Computed values

Compound, Space group, System, Theory, Remark, Result, experiment
cubic RhMn, Pm-3m, -, DFT (LDA), -, average DOS within approximately ±0.2 eV of the Fermi level 0.834 states/eV per atom; Fermi velocity averaged over the Fermi surface 3.934 10⁵ m/s; spin polarisation near the Fermi level 73.30 %; max. atomic spin moment m_s 3.319 μ_B, "RhMn (tetragonal CuAu (L1_0) type, P4/mmm): ordered moment 2.3 μB (for Mn, 77 K, neutron diffraction)"
orthorhombic Ti2GaGe3, Amm2, (001) plane strained biaxially by +1.6%, DFT-r2SCAN, -, average DOS within approximately ±0.2 eV of the Fermi level 0.322 states/eV per atom; elastic strain energy 7.327 meV per atom; mean in-plane stress σ_∥ (positive = tensile) 4.414 GPa, -
tetragonal ZrMoN, P4/nmm, +0.5% uniaxial strain parallel to [110], DFT (LDA), -, average DOS within approximately ±0.2 eV of the Fermi level 0.431 states/eV per atom, -
cubic Lu3YO, Pm-3m, at 0.5 GPa, DFT (LDA), -, average DOS within approximately ±0.2 eV of the Fermi level 1.012 states/eV per atom, -
MoP, P-6m2, -3% biaxial strain in the (11-20) plane, rSCAN, -, average DOS within approximately ±0.2 eV of the Fermi level 0.405 states/eV per atom; Fermi velocity averaged over the Fermi surface 6.040 10⁵ m/s, -
tetragonal TiRh2Ga, I4/mmm, -, HISS, -, average DOS within approximately ±0.2 eV of the Fermi level 0.206 states/eV per atom; Fermi velocity averaged over the Fermi surface 8.025 10⁵ m/s, -
trigonal TiV2Si2C5, P3m1, using the TiNb2Si2C5 cell parameters, r2SCAN-L, -, average DOS within approximately ±0.2 eV of the Fermi level 0.527 states/eV per atom, -
monoclinic HfTiTe4, P2/m, at 4.5 GPa, HSE06+D3(BJ), -, average DOS within approximately ±0.2 eV of the Fermi level 0.237 states/eV per atom, -
2H-Au, -, +1% uniaxial strain parallel to [11-20], DFT-HSE06, -, average DOS within approximately ±0.2 eV of the Fermi level 0.260 states/eV per atom; Fermi velocity averaged over the Fermi surface 14.36 10⁵ m/s, -
AuAg3, P-6m2, -, LDA+SOC, -, average DOS within approximately ±0.2 eV of the Fermi level 0.298 states/eV per atom; Fermi velocity averaged over the Fermi surface 12.17 10⁵ m/s, -
Zr2AuAl3, R-3m, -, HISS, -, average DOS within approximately ±0.2 eV of the Fermi level 0.504 states/eV per atom, -
PtRhCuAl3, Pmm2, on the lattice of PtAgCuAl3, DFT-r2SCAN, -, average DOS within approximately ±0.2 eV of the Fermi level 0.449 states/eV per atom; directionally averaged bare plasma frequency 4.872 eV; ρ_0λ averaged over transport directions 12.84 10⁻¹⁶ Ω m², -
AgBrCl, P21/m, -1% uniaxial strain along [010], HSE06+D3(BJ), -, average DOS within approximately ±0.2 eV of the Fermi level 0.554 states/eV per atom; elastic strain energy 0.242 meV per atom; σ_uniaxial (tensile > 0) -0.420 GPa, -
orthorhombic Y5SbP4, Immm, -, r2SCAN+rVV10+SOC, -, average DOS within approximately ±0.2 eV of the Fermi level 0.100 states/eV per atom, -
tetragonal Pb5C4Ge, I-4m2, (001) plane strained biaxially by -0.5%, OFR2, -, average DOS within approximately ±0.2 eV of the Fermi level 0.136 states/eV per atom, -
BAs, Fm-3m, -, DFT (LDA), -, average DOS within approximately ±0.2 eV of the Fermi level 0.384 states/eV per atom; Fermi velocity averaged over the Fermi surface 12.14 10⁵ m/s; energy difference ΔE with respect to the zincblende phase 864.4 meV per atom, -
tetragonal V2NiSi2, P4/mbm, using the Ti2NiSi2 cell parameters, WC, -, average DOS within approximately ±0.2 eV of the Fermi level 0.977 states/eV per atom, -
hexagonal Ca3Mg3In2, P-62m, -, DFT-HSE06, doubtful, average DOS within approximately ±0.2 eV of the Fermi level 0.562 states/eV per atom, -
monoclinic Pd5Sn, C2/m, -, optB86b-vdW, -, average DOS within approximately ±0.2 eV of the Fermi level 0.595 states/eV per atom, -
hexagonal PuCl3, P63/m, (0001) plane strained biaxially by +4.5%, DFT-PBEsol, doubtful, average DOS within approximately ±0.2 eV of the Fermi level 2.409 states/eV per atom; spin polarisation near the Fermi level 100 %, -
LaYSbTe, R3m, -, r2SCAN+SOC, -, average DOS within approximately ±0.2 eV of the Fermi level 0.420 states/eV per atom; Fermi velocity averaged over the Fermi surface 6.295 10⁵ m/s, -
monoclinic HfTa4, C2/m, -, DFT-r2SCAN, -, average DOS within approximately ±0.2 eV of the Fermi level 1.412 states/eV per atom, -
trigonal Hf2Zr2As, P-3m1, -, DFT (LDA), -, average DOS within approximately ±0.2 eV of the Fermi level 0.794 states/eV per atom, -
tetragonal Mg2PdH4, I4/mmm, -, DFT (LDA), -, average DOS within approximately ±0.2 eV of the Fermi level 0.121 states/eV per atom, -